harmonic transition-state theory on optB88-vdW//rev-vdW-DF2 run on the reaction Al(CH3CH(CH3)O)Cl* → AlCl* + CH3CH(CH3)O* on Al-terminated γ-TiAl(110) (remark: the same calculation in rev-vdW-DF2 missed its lab check on barriers) finished: log10 of the forward rate constant in s⁻¹ (200 °C) = 5.9, log10 of the forward rate constant in s⁻¹ (300 °C) = 7.0, log10 of the forward rate constant in s⁻¹ (400 °C) = 7.8, log10 of the backward rate constant in s⁻¹ (300 °C, per site at unit coverages) = 9.9
harmonic transition-state theory on rev-vdW-DF2 run on RuO2* → RuO* + O* on Ru(10-15) (remark: this method missed its lab check on barriers) finished: log10 of the forward rate constant in s⁻¹ (200 °C) = 9.1, log10 of the forward rate constant in s⁻¹ (300 °C) = 9.7, log10 of the forward rate constant in s⁻¹ (400 °C) = 10.2, log10 of the backward rate constant in s⁻¹ (300 °C, per site at unit coverages) = 4.9, log10 of the reaction probability per collision from the gas (300 °C) = 0.0
harmonic transition-state theory on rev-vdW-DF2 run on SiH2F2* → SiH2F* + F* on Mo(111) (remark: this method missed its lab check on barriers; it probably has a faster way to split) finished: log10 of the forward rate constant in s⁻¹ (200 °C) = 11.4, log10 of the forward rate constant in s⁻¹ (300 °C) = 11.7, log10 of the forward rate constant in s⁻¹ (400 °C) = 11.8, log10 of the backward rate constant in s⁻¹ (300 °C, per site at unit coverages) = 1.8, log10 of the reaction probability per collision from the gas (300 °C) = 0.0
harmonic transition-state theory on RPBE//rev-vdW-DF2 run on reaction ScCp3* → Sc(cyclo[CCHCHCHCH])Cp2* + H* on Al/Sc-terminated Al3Sc(111) (remark: a lower path, on which other bonds change too, may exist) finished: log10 of the forward rate constant in s⁻¹ (200 °C) = 2.7, log10 of the forward rate constant in s⁻¹ (300 °C) = 4.5, log10 of the forward rate constant in s⁻¹ (400 °C) = 5.8, log10 of the reaction probability per collision from the gas (300 °C) = -11.6